Computed values

crystal  space group  system  functional  remark  result
Ca2Au3Zn6  P31m, no. 157  neutral Au self-interstitial (Au_i), 33-atom cell  DFT-r2SCAN  -  density of states N(E) averaged over approximately EF ± 0.4 eV 0.369 states/eV per atom
MgAu8Ga2  P-1  neutral Mg-on-Ga antisite, 33-atom cell  DFT-HSE06  -  density of states N(E) averaged over approximately EF ± 0.4 eV 0.205 states/eV per atom
HfPdGe  P63mc, no. 186  neutral antisite Ge on the Pd sublattice (Ge_Pd), 36-atom cell  DFT-r2SCAN  -  density of states N(E) averaged over approximately EF ± 0.4 eV 0.294 states/eV per atom
Au8CuSn2  Immm, no. 71  neutral vacancy on the Au sublattice (V_Au) (10-fold site), 33-atom cell  DFT-r2SCAN  -  density of states N(E) averaged over approximately EF ± 0.4 eV 0.311 states/eV per atom
SrMg6Zn4  P-6m2, no. 187  neutral Mg self-interstitial (Mg_i), 33-atom cell  LAK  -  density of states N(E) averaged over approximately EF ± 0.4 eV 0.334 states/eV per atom
MoP2  Cmc21, no. 36  N at the P position (N_P) (5-fold site), 1 in 24  DFT-PBEsol  -  density of states N(E) averaged over approximately EF ± 0.4 eV 0.195 states/eV per atom
Pd5Sn  Cmmm  neutral Pd vacancy (site 3 of 3), 36-atom cell  MS-PBEl  -  density of states N(E) averaged over approximately EF ± 0.4 eV 0.746 states/eV per atom
rock-salt ScS  Fm-3m, no. 225  Bi at the Sc position (Bi_Sc), 1 in 27  SG4  -  density of states N(E) averaged over approximately EF ± 0.4 eV 0.459 states/eV per atom
CrWN2  Cm, no. 8  Mn at the Cr position (Mn_Cr), 1 in 8  DFT-r2SCAN  -  density of states N(E) averaged over approximately EF ± 0.4 eV 0.347 states/eV per atom; spin polarization near EF -4.04 %; total magnetization of the cell 0.844 μB; largest on-site spin moment 3.945 μB
NbMo2Se2Te4  P3m1, no. 156  neutral vacancy on the Mo sublattice (V_Mo) (site 2 of 2), 36-atom cell  optB88-vdW  doubtful: the cells may differ in a second way, such as a distortion that only some of them made, so their differences needn't come from the stated change  density of states N(E) averaged over approximately EF ± 0.4 eV 0.543 states/eV per atom
Sn5Si4Ge  Cm  -  DFT-r2SCAN  -  density of states N(E) averaged over approximately EF ± 0.4 eV 0.067 states/eV per atom; energy of mixing ΔE_mix (reference states: SnGe and SnSi, both in space group Cm) 7.174 meV atom⁻¹
Ir3Si2  P-3m1, no. 164  Cu at the Ir position (Cu_Ir) (11-fold site), 1 in 18  DFT-PBEsol  -  density of states N(E) averaged over approximately EF ± 0.4 eV 0.232 states/eV per atom